First-principles data

Formula & Case & Theory & Remark & Frozen-atom removal energy (to take neutral SiF3 far away with every atom frozen) [eV] \\
\hline
Si(100)-(2×1), with one H on each dimer atom, then modified (added HF: 2.5 per nm²) & recoil ejection of SiF3 from the surface, kick along the outward normal to the group SiF3 as a whole, which has 1 Si-Si bond to the surface and whose Si lies 0.93 Å below the highest atom, 1.18 nm² cell at 0 K & RPBE on r2SCAN geometries & the same calculation in r2SCAN missed its lab check on differences between elements' cohesive energies & 2.19 \\